{"compound": "Li15Hf8N16", "space_group": "P3m1", "system": "interstitial H", "method": "r2SCAN meta-GGA", "Eb of one added H atom [eV]": 1.24, "lattice volume expansion due to a single hydrogen interstitial [Å^3]": 1.8, "ΔM_tot of the cell on adding one H atom [μ_B]": 0.00}
{"compound": "ZrVZn4", "space_group": "P4/mmm", "system": "interstitial H", "method": "r2SCAN meta-GGA", "Eb of one added H atom [eV]": 0.18, "lattice volume expansion due to a single hydrogen interstitial [Å^3]": 2.3, "ΔM_tot of the cell on adding one H atom [μ_B]": 0.17, "net magnetic moment reduction caused by one added H atom [μ_B]": -0.17}
{"compound": "Nb3Ru", "space_group": "Fm-3m", "system": "interstitial hydrogen", "method": "BEEF-vdW", "remark": "in a cell of 16 atoms", "Eb of one added H atom [eV]": -0.26, "lattice volume expansion due to a single hydrogen interstitial [Å^3]": 3.2}
{"compound": "LuFe2SiC", "space_group": "Cmcm", "system": "interstitial hydrogen", "method": "r2SCAN meta-GGA", "Eb of one added H atom [eV]": -0.52, "lattice volume expansion due to a single hydrogen interstitial [Å^3]": 1.6, "ΔM_tot of the cell on adding one H atom [μ_B]": 0.29}